DFT results

ferroelectric o-phase (Pca21) Hf₀.₅Zr₀.₅O₂ (001) layer between two grounded Ti-terminated TiN (111) contacts, 8 cation planes thick, ordered alloy, rock-salt TiN strained to fit the film, abrupt single-domain model, polarization counted from cubic fluorite, with Hf in place of all the outermost cations at its top interface, polarized away from the top interface by PBEsol on r2SCAN+rVV10 geometries (remark: the same calculation in HSE06 missed its lab check; the film became distorted at an interface) -> electron Schottky barrier height with polarization pointing away from the interface 0.69 eV, electron SBH at the interface on the head side of the polarization vector 0.32 eV, EF − EV at the interface that the polarisation points away from 3.32 eV, hole Schottky barrier height with polarization pointing toward the interface 3.69 eV